At the r²SCAN shifted to the HSE06 gap + spin-orbit coupling level, Au1 Cl6 Cu1 Tl2 (I4/mmm) shows an absorption coefficient at 589 nm from direct transitions of 35 per μm.
According to r²SCAN, Au-197 Moessbauer spectrometry of Al7 Au3 Ce1 (R-3c) has a quadrupolar splitting for Au of -0.81 mm/s and an EFG tensor eigenvalue V_zz for Au of -7.10 ×10²¹ V/m².
At the r²SCAN with HSE06 band edges level, Fe on Al's site in Al17O21N3 (P1) (site 1a at 0.0 1.0 0.51) shows a donor level (+/0) above E_v of 0.60 eV and a double acceptor level (-/2-) below E_c of 0.27 eV.
At the r²SCAN level, Ba2 Ir1 N2 Pt1 (Pmmm) shows an Ir quadrupolar coupling constant C_Q (absolute value) of 1091 MHz and a highest zero-field quadrupole resonance frequency of the Ir nuclei of 546 MHz.
According to r²SCAN+U, Ni2FeRhO6 (R3) has a root-mean-square displacement of oxygen along the c axis at 298 K of 0.073 Å and a root-mean-square displacement of oxygen perpendicular to the c axis at 298 K of 0.069 Å.
At the HSE06 level, a N substitutional on Sn (N_{Sn}) in half-Heusler ScAuSn (F-43m) shows an acceptor level (0/-) above E_v of 0.03 eV and an acceptor level (0/-) below E_c of 0.28 eV.
At the r²SCAN+rVV10 level, the fluorite-structured CoSi2 (110)–NiAl (110) interface shows a contact angle θ of 49 deg.
According to r²SCAN + spin-orbit coupling, As4 Ca1 Fe4 Rb1 (P4/mmm) has a Fe orbital moment for magnetization along the c axis of 0.068 Bohr magnetons and an orbital magnetic moment of iron with spins along [1 −1 0] of 0.067 Bohr magnetons.
According to r²SCAN + spin-orbit coupling, LaCo2SiP (I4mm) has a Si orbital moment for magnetization along the c axis of -0.004 Bohr magnetons, a local orbital moment on La for spin quantisation along the a axis of -0.007 Bohr magnetons and a local orbital moment on Co for spin quantisation along the a axis of 0.028 Bohr magnetons.
At the r²SCAN shifted to the HSE06 gap level, Ba1 C1 Cu1 F2 O3 (Pbcm) shows a direct-transition absorption onset at α = 10 × 10⁴ cm⁻¹ of 5.64 eV.
According to r²SCAN with HSE06 band edges, a Zn vacancy (V_{Zn}) in LN-type zinc metatitanate has an unpaired-electron count n_unp at a net charge of +1 of 1 and an unpaired-electron count n_unp at a net charge of 0 of 0.00.
At the r²SCAN+rVV10 level, Al2 Sr1 Te4 (I422) shows a root-mean-square displacement of strontium along the c axis at 298 K of 0.154 Å, a root-mean-square displacement of strontium perpendicular to the c axis at 298 K of 0.122 Å, a root-mean-square displacement of aluminum along the c axis at 298 K of 0.096 Å, a root-mean-square displacement of aluminum perpendicular to the c axis at 298 K of 0.119 Å, a root-mean-square displacement of tellurium along the c axis at 298 K of 0.108 Å and a root-mean-square displacement of tellurium perpendicular to the c axis at 298 K of 0.117 Å.
At the r²SCAN with HSE06 band edges level, a Nb substitutional on Hf (Nb_{Hf}) in Hf1 Mg1 N2 (I4_1/amd) (at the allowed chemical potentials that minimize its formation energy) (remark: further charges may be stable) shows a defect formation energy at mid-gap of -0.33 eV.
According to HSE06, Hf on Al's site next to N on O's site in rhombohedral LaAlO3 (R-3c) (remark: Hf_Al–N_O(+4) has rearranged away from the named sites; Hf_Al–N_O(+4) may not be converged) has a transition level (4+/2+) above E_v of 1.04 eV and a transition level (4+/2+) below E_c of 4.42 eV.
At the r²SCAN with HSE06 band edges level, interstitial O (O_{i}) in NiAs-type barium oxide shows a classical barrier for electron capture by multiphonon emission at a center of charge -1 of 0.15 eV and a photoluminescence peak energy for radiative recombination of a conduction-band electron with the defect in charge state -1 of 0.92 eV.
According to r²SCAN, monolayer MoS2 with an a-Ti0.7Sc0.3O1.59N0.18 overlayer (remark: a learned potential made the glass; this method failed its lab check) has a gate insulator density ρ_ins of 3.625 g/cm³ and a high-frequency dielectric constant of the insulator of 5.127.
According to r²SCAN + spin-orbit coupling, Ag2 Al1 In1 O4 (P-3m1) (remark: The undoped crystal's own electrons and holes change the coefficient by 10 μV/K or more up to 10¹⁸ per cm³ at 900 K, and the second set's often at heavier doping and lower temperature too. Those values hang on the gap, and on giving electrons and holes the same relaxation time. r2SCAN usually makes a gap too narrow. HSE06 gives these bands a gap of 2.03 eV) has an intrinsic carrier concentration n_i at T = 600 K of 3.4e+15 cm^-3.
At the r²SCAN level, Au2 Ge2 Nd1 (I4/mmm) shows an EFG tensor eigenvalue V_zz for Au of -9.03 ×10²¹ V/m², an Au quadrupolar asymmetry parameter η_Q of 0.00, an Au quadrupolar coupling constant C_Q (absolute value) of 119 MHz and a highest zero-field quadrupole resonance frequency of the Au nuclei of 59.7 MHz.
At the r²SCAN level, Ca1 N4 P2 (Cc) shows a one-dimensional rms displacement of Ca atoms at 298 K of 0.090 Å, a one-dimensional rms displacement of P atoms at 298 K of 0.058 Å and a one-dimensional rms displacement of N atoms at 298 K of 0.074 Å.
According to r²SCAN, Ba2PtAu3Ge4 (P-4m2) has an EFG tensor eigenvalue V_zz for Pt of 9.51 ×10²¹ V/m² and a Pt quadrupolar asymmetry parameter η_Q of 0.00.
According to HSE06, Ge1 O4 Rh1 (Cmmm) has a theoretical bandgap of 0.76 eV.
According to HSE06 + spin-orbit coupling, hole carriers in 4H-zinc sulfide has a max. power factor/τ (T = 300 K) of 10 ×10¹⁰ W/(m K² s), a max. power factor/τ (T = 600 K) of 29 ×10¹⁰ W/(m K² s) and a max. power factor/τ (T = 900 K) of 49 ×10¹⁰ W/(m K² s).
According to r²SCAN+rVV10 with HSE06 band edges, monolayer PbI2 on Mo(100) (remark: the sheet didn't stay whole; this method failed a lab check: a barrier's change between two contacts, against spectra) has a barrier height Φ_Bn of 1.107 eV.
According to r²SCAN + spin-orbit coupling, Mo1 Ni1 P2 (P6_3/mmc) (remark: The undoped crystal's own electrons and holes change the coefficient by 10 μV/K or more up to 10²¹ per cm³ at 300 K, up to 10²¹ at 600 K and up to 10²¹ at 900 K, and the second set's often at heavier doping and lower temperature too. Those values, of which some even have their sign reversed, hang on the overlap, and on giving electrons and holes the same relaxation time. r2SCAN can close a real gap. HSE06 gives these bands no gap) has an intrinsic a-axis thermopower at 300 K of -5 μV/K and a Seebeck coefficient along c at zero doping and T = 300 K of 7 μV/K.